DFT results

Q: What does DFT (r2SCAN) give for La4PbBi (I4mm)?
A: The total magnetic moment per atom is 0.5 μB per atom.